rs-ZnO with 4.17% Hf and 4.17% charge-compensating vacancies on the cation sites, stress-free, one quasi-random Zn44Hf2O48 cell by DFT (r2SCAN) (remark: the same calculation in r2SCAN+rVV10 missed its lab check) => total energy relative to the wurtzite structure 121.6 meV per formula unit
AlN(0001) surface with three F atoms per four surface Al atoms, C atom (bonded to 2 C and N) of intact adsorbed aniline, coverage 1.00 per nm² by HSE06 ΔSCF on r²SCAN+rVV10 geometries (remark: not checked against measurements; the slab has an unscreened polarization field; a bond of the surface opens) => C 1s core-level shift (CLS) referenced to C bonded to N and 2 C atoms in gas-phase PhNH2 1.50 eV